DFT results

compound & space group & system & functional & remark & result \\
\hline
hydroxylated hexagonal La2O3(0001), with 10.0 OH per nm² & - & Hf atom (in C9H24HfN3; bonded to 3 N, and to 2 O of the surface) of the adsorbed product of the step O-H* + Hf(NEtMe)4 → O-Hf(NEtMe)3* + HNEtMe, coverage 0.83 per nm² & HSE06 ΔSCF on r2SCAN+rVV10 geometries & not checked against measurements; one of several forms of this termination; the surface is metastable, as it has a lower form; the product may have lower forms; a little less sure, as it converged slowly; less sure for a transition metal in a compound & ΔE$_{B}$(Hf 4f7/2) relative to Hf with 4 N nearest neighbors in gas-phase Hf(NEtMe)4 -1.33 eV \\
P on N's site beside a vacancy of N in free-standing monolayer h-BN & - & - & rev-vdW-DF2 & depends on the cell's size; a lower bound, as the guest's own compounds aren't counted; not checked against measurements & neutral-defect formation energy (boron-rich, P from black phosphorus) 5.47 eV; neutral-defect formation energy (nitrogen-rich, P from black phosphorus) 10.57 eV \\
an O vacancy with added 2 H near the interface of Al2O3 on GaN(0001) & - & 1.1 Å into the amorphous Al2O3 from interface 1, the Ga face, (0001), of GaN against Al2O3 & HSE06 hybrid DFT & one site in one model; the passivant doesn't stay bonded at the defect; includes a wider rearrangement of the stack; this method missed its lab check & energy of the +4/+2 transition level relative to the valence-band edge of GaN 0.88 eV \\
hydroxylated beta-Ga$_{2}$O$_{3}$ (010) surface with 5.8 terminal and 5.8 bridging OH groups per square nanometre & - & reaction O-H* + AlMe3 → O-AlMe2* + CH4 (first ligand exchange), cell cross-section 1.37 nm² parallel to the surface & RPBE//r2SCAN+rVV10 & not checked against measurements & precursor-state adsorption energy before reaction (negative = bound) -0.27 eV; ΔE$_{rxn}$ from the separated reactants to the separated products -1.91 eV; reaction energy for the lowest-energy site found, between separated reactants and separated products -2.14 eV; product-complex energy relative to the separated reactants (products adsorbed, not yet desorbed) -1.72 eV; desorption energy of the gaseous product -0.19 eV \\
amorphous In-Ga-Zn oxide (In:Ga:Zn = 5:1:3) & - & O atom (bonded to 3 In and 1 Ga; 3.96 Å from the defect) at interstitial H (charge -1; as H on metal; nearest metals In at 1.8 Å, In at 1.9 Å, Zn at 2.7 Å, Zn at 3.4 Å and In at 3.4 Å) & LAK on r2SCAN geometries & such values missed their lab check; a learned potential made the glass; usually not the lowest form at this charge; includes a lasting rearrangement of the glass & oxygen-17 quadrupolar coupling C_Q -3.04 MHz \\
clean AlN(10$\bar{1}$0) & - & band of the C-H stretch of CH3 bonded to N (the 4th highest in wavenumber of 6 such; 2 modes per cell) at the reacting site after the step Hf(NMe2)4 → Hf(NMe2)3* + NMe2*, cell covering 0.9 square nanometres & HSE06-D3(BJ) & the product may have lower forms & mean bond length ⟨r⟩ of the stretching bonds 1.095 Å \\
tetragonal Al$_{3}$Ru$_{2}$ & I4/mmm & Mn diffusing by the vacancy mechanism, occupying the Ru lattice site, associated with a missing Ru atom & PBEsol on r2SCAN geometries & not checked against measurements & E$_{b}$(solute–vacancy), with E$_{b}$ > 0 for attraction 0.05 eV \\
pristine (001) facet of C54-type TiSi$_{2}$ & - & surface Ti atom (bonded to 8 Si, and to Cl of the adsorbate; 0.1 Å above the adsorbate-free surface's top heavy atom; one of 3 alike) beside reacted GaCl3 (split into Ga (on Si) and 3 × Cl (on Ti)), surface coverage 0.64 nm⁻² & RPBE ΔSCF on r2SCAN+rVV10 geometries & its lab check passed, but had no case like this; the thin slab distorts; the surface is metastable, as it has a lower form; its calibration, in a metal, may not carry over; other products may be lower & Ti 2p3/2 core-level binding energy relative to E$_{F}$ (calibrated against one experimental peak) 454.18 eV \\